Computed values

r2SCAN+rVV10//PBE0-D3(BJ) predicts that the gas-phase reaction Sc(MeCp)3 → Sc(cyclo[C(CH2)CHCHCHCH])(MeCp) + MeCpH (MeCpH: 1-methylcyclopentadiene) (remark: the same calculation in ωB97M-V missed its lab check on main-group barriers; the saddle lies below the separated products; a bond opens before this saddle, over an unknown barrier) has a ΔH‡_298 (single step) of 148.0 kJ/mol.
CCSD(T)//PBE0-D3(BJ) gives the gas-phase reaction BH3 + HF → BH2F + H2 (remark: not checked against measurements; the barrier from the reactants' complex may be much higher) a one-step barrier height in enthalpy at 298 K with respect to the free reactants of 46.3 kJ/mol.
ωB97M-V//ωB97X-D3(BJ) predicts that the ligand-exchange pathway from MoO2Br2 + AlH3 to MoH(O)2Br + AlH2Br in the gas phase (remark: not checked against measurements; the saddle lies below the separated products) has a 298 K activation enthalpy for the singlet channel measured from the separated-reactant asymptote of -75.7 kJ/mol.
r2SCAN-D4//PBE0-D3(BJ) predicts that the gas-phase reaction Rh(MeCp)(C2H4)2 + NH3 → Rh(NH2)(C2H4)2 + MeCpH (remark: not checked against measurements; the saddle lies below the separated products; the barrier from the reactants' complex may be much higher) has a one-step barrier height in enthalpy at 298 K with respect to the free reactants of 137.7 kJ/mol.
r2SCAN-D4//PBE0-D3(BJ) gives the gas-phase reaction BiH2(OEt) → BiH3 + MeCHO (remark: not checked against measurements) a ΔH^‡(298 K), single step of 187.1 kJ/mol.
PBE0-D3(BJ) predicts that the gas-phase reaction Y(OMe)3 → YH(OMe)2 + HCHO (remark: not checked against measurements; the saddle lies below the separated products) has a ΔH^‡(298 K), single step of 189.4 kJ/mol and a STS − S_reactants at 298 K and 1 bar, single step of -22 J/(mol K).
ωB97M(2)//PBE0-D3(BJ) gives the gas-phase reaction Pb(NEtMe)4 → Pb(NHMe)(NEtMe)3 + C2H4 (remark: not checked against measurements) a ΔH^‡(298 K), single step of 249.9 kJ/mol.
PBE0-D3(BJ)//ωB97X-D3(BJ) gives the gas-phase reaction HfCpCl3 + C6H5OH → Hf(OC6H5)CpCl2 + HCl (second reactant: a molecular model of a phenolic hydroxyl; surface modeled: an oxidised carbon mask, or a resist) (remark: not checked against measurements) a 298 K activation enthalpy for the singlet channel measured from the separated-reactant asymptote of 18.2 kJ/mol.
ωB97M-V//ωB97X-D3(BJ) predicts that the gas-phase oxidative addition Rh(Me-amd)(CO)2 + H2 → RhH2(Me-amd)(CO)2 (Me-amd: N,N'-dimethylacetamidinate) (remark: this method missed its lab check on activation energies) has a 298 K activation enthalpy for the singlet channel measured from the separated-reactant asymptote of 73.7 kJ/mol.
PW6B95-D3(BJ)//ωB97X-D3(BJ) gives the gas-phase oxidative addition Rh(hfac)(CO)2 + SiH4 → RhH(SiH3)(hfac)(CO)2 (hfac: hexafluoroacetylacetonate) (remark: the same calculation in ωB97M-V missed its lab check on activation energies) a 298 K activation enthalpy for the singlet channel measured from the separated-reactant asymptote of 52.4 kJ/mol.
PBE0-D3(BJ)//ωB97X-D3(BJ) predicts that the insertion reaction SiH2I2 + SiCl2 → SiHCl2SiHI2 in the gas phase (remark: the same calculation in ωB97M-V missed its lab check on activation energies) has a 298 K activation enthalpy for the singlet channel measured from the separated-reactant asymptote of 36.4 kJ/mol.
PBE0-D3(BJ) predicts that the gas-phase reaction RuF3 + NH3 → RuF2(NH2) + HF (remark: not checked against measurements; the saddle lies below the separated products; the reactants first form a complex; the products need a change of spin; the barrier from the reactants' complex may be much higher) has a one-step barrier height in enthalpy at 298 K with respect to the free reactants of -52.6 kJ/mol and an activation entropy at 298 K and 1 bar for a single step, relative to separated reactants of -152 J/(mol K).
rev-vdW-DF2//PBE0-D3(BJ) predicts that the gas-phase reaction CH2CHCHCH2 → CH2CCCH2 + H2 (remark: the same calculation in ωB97M-V missed its lab check on main-group barriers) has a ΔH‡_298 (single step) of 427.8 kJ/mol.
CCSD(T)//ωB97X-D3(BJ) predicts that the addition MoO2F2(g) + SiH2Cl2(g) → MoO(SiH2ClO)ClF2(g) (remark: not checked against measurements; its basis overbinds saddles with such heavy atoms, so the barrier is probably too low) has a 298 K activation enthalpy for the singlet channel measured from the separated-reactant asymptote of 61.7 kJ/mol.
r2SCAN-D4//PBE0-D3(BJ) gives the gas-phase reaction PMe3 + HF → PMe2F + CH4 (remark: not checked against measurements; the barrier from the reactants' complex may be much higher) a one-step barrier height in enthalpy at 298 K with respect to the free reactants of 222.7 kJ/mol.
r2SCAN+rVV10//PBE0-D3(BJ) gives the gas-phase reaction Ta((CH3)3CN)(N(CH3)2)3 → TaH((CH3)3CN)(N(CH3)2)2 + CH3NCH2 (remark: the same calculation in ωB97M-V missed its lab check on main-group barriers; the saddle lies below the separated products) a ΔH‡_298 (single step) of 180.8 kJ/mol.
r2SCAN-D4//PBE0-D3(BJ) gives the gas-phase reaction VO(OiPr)3 → VO(OH)(OiPr)2 + propene (remark: not checked against measurements) a ΔH^‡(298 K), single step of 217.3 kJ/mol.
PBE0-D3(BJ)//ωB97X-D3(BJ) predicts that the gas-phase silylation B(CH3)3 + SiH4 → CH3B(CH3)SiH3 + CH4 (remark: not checked against measurements) has a 298 K activation enthalpy for the singlet channel measured from the separated-reactant asymptote of 102.3 kJ/mol.
PW6B95-D3(BJ)//ωB97X-D3(BJ) predicts that the gas-phase reaction Hf(N(CH3)2)3Cp + HOSiH2OSiH2OH → Hf(OSiH2OSiH2OH)(N(CH3)2)2Cp + HN(CH3)2 (second reactant: a molecular model of a pair of neighbouring silanols; surface modeled: silica) (remark: not checked against measurements; a proton relay through the neighboring OH wasn't searched, and can be far lower) has a 298 K activation enthalpy for the singlet channel measured from the separated-reactant asymptote of -52.1 kJ/mol.
ωB97M-V//ωB97X-D3(BJ) predicts that the gas-phase ligand exchange MoCl5 + Si2H6 → MoHCl4 + SiH3SiH2Cl (remark: not checked against measurements) has a Δ‡H at 298 K (doublet PES, referenced to separated reactants) of 44.6 kJ/mol.
r2SCAN-D4//PBE0-D3(BJ) gives the gas-phase reaction Al(CH3)ClI → AlI + CH3Cl (remark: the same calculation in ωB97M-V missed its lab check on main-group barriers; the program warned about an electronic state) a ΔH‡_298 (single step) of 406.8 kJ/mol.
PBE0-D3(BJ)//ωB97X-D3(BJ) predicts that the gas-phase ligand exchange In(CH3)3 + Si2H6 → InH(CH3)2 + CH3SiH2SiH3 (remark: not checked against measurements) has a 298 K activation enthalpy for the singlet channel measured from the separated-reactant asymptote of 105.6 kJ/mol.
optB88-vdW//PBE0-D3(BJ) gives the gas-phase reaction Al(N(CH3)2)2(CH3) → AlH(N(CH3)2)(CH3) + CH3NCH2 (remark: the same calculation in ωB97M-V missed its lab check on main-group barriers; the saddle lies below the separated products) a ΔH‡_298 (single step) of 152.9 kJ/mol.
PBE0-D3(BJ) gives the gas-phase reaction SiI3OC(CH3)(CHC(CH3)(O)) → CH3CCC(CH3)O + SiI3OH (remark: the same calculation in ωB97M-V missed its lab check on main-group barriers) a ΔH‡_298 (single step) of 314.3 kJ/mol and a transition-state entropy relative to reactants at 298 K and 1 bar, one step of 34 J/(mol K).
CCSD(T)//PBE0-D3(BJ) gives the gas-phase reaction MoO2F2 + SiH4 → MoO2HF + SiH3F (remark: not checked against measurements) a one-step barrier height in enthalpy at 298 K with respect to the free reactants of 60.4 kJ/mol.
ωB97M-V//ωB97X-D3(BJ) predicts that the gas-phase oxidative addition RhCl(PF3) + HCl → RhHCl2(PF3) (remark: this method missed its lab check on activation energies) has a 298 K activation enthalpy for the triplet channel measured from the separated-reactant asymptote of 37.6 kJ/mol.
CCSD(T)//ωB97X-D3(BJ) gives the gas-phase silylation reaction MoO2Br2 + SiH2Cl2 → MoO2(SiHCl2)Br + HBr (remark: not checked against measurements; its basis overbinds saddles with such heavy atoms, so the barrier is probably too low) a 298 K activation enthalpy for the singlet channel measured from the separated-reactant asymptote of 162.9 kJ/mol.
ωB97M-V//ωB97X-D3(BJ) gives the gas-phase reaction HfI4 + cyclo[CH2SiH2CH2SiH2] → Hf(CH2SiH2CH2SiH2I)I3 (second reactant: a molecular model of a carbosilane ring of two Si; surface modeled: a low-k organosilicate) (remark: not checked against measurements; another of the model's groups binds in the highest saddle, which may lie too low) a 298 K activation enthalpy for the singlet channel measured from the separated-reactant asymptote of 88.9 kJ/mol.
PBE0-D3(BJ) predicts that the gas-phase reaction B(OiPr)3 + H2O → B(OH)(OiPr)2 + iPrOH (remark: not checked against measurements; the barrier from the reactants' complex may be much higher) has a one-step barrier height in enthalpy at 298 K with respect to the free reactants of 84.2 kJ/mol and an activation entropy at 298 K and 1 bar for a single step, relative to separated reactants of -153 J/(mol K).
r2SCAN-D4//ωB97X-D3(BJ) predicts that the gas-phase protolysis Pt(MeCp)(CH3)3 + HCOOH → Pt(HCOO)(CH3)3 + MeCpH (MeCpH: 1-methylcyclopentadiene) (remark: the same calculation in ωB97M-V missed its lab check on activation energies; the saddle lies below the separated products) has a 298 K activation enthalpy for the singlet channel measured from the separated-reactant asymptote of 33.1 kJ/mol.
PW6B95-D3(BJ)//ωB97X-D3(BJ) predicts that the gas-phase protolysis Si(CH3)3(N(CH3)2) + HI → SiI(CH3)2(N(CH3)2) + CH4 (remark: the same calculation in ωB97M-V missed its lab check on activation energies) has a 298 K activation enthalpy for the singlet channel measured from the separated-reactant asymptote of 100.7 kJ/mol.
optB88-vdW//PBE0-D3(BJ) predicts that the gas-phase reaction Al(CH3CH(CH2)CH3)Cl2 → AlHCl2 + CH3C(CH2)CH3 (remark: the same calculation in ωB97M-V missed its lab check on main-group barriers; the saddle lies below the separated products) has a ΔH‡_298 (single step) of 100.5 kJ/mol.